Q: What does r2SCAN+rVV10 on r2SCAN geometries give for decohesion at a (111) layer of vanadium atoms substituting for aluminum in Al in Fm-3m (1 V per 4 primitive in-plane unit cells (planar density 3.63 × 10¹⁴ cm⁻²), electrically neutral cell, fracture plane between layers initially 2.30 Å apart) (remark: the same calculation in r2SCAN missed its lab check)?
A: The change in the relaxed work of separation per V atom (its segregation energy from the crystal to the new surface, negative if it embrittles) is 0.37 eV and the relative change in the relaxed work of separation (from the pure crystal's) is 9.9 %.

Task: estimate the r2SCAN+rVV10 on rescaled PBEsol geometries result for cleavage through a sheet of V on Co sites in the (0001) plane of Co in P63/mmc (4.78 V per nm² or 1 per 4 primitive cells of the plane, neutral cell, cut between atomic planes 1.98 Å apart) (remark: the same calculation in PBEsol missed its lab check).
Answer: change in the relaxed work of separation per V atom (its segregation energy from the crystal to the new surface, negative if it embrittles) 0.02 eV and relative change in the relaxed work of separation (from the pure crystal's) 0.2 %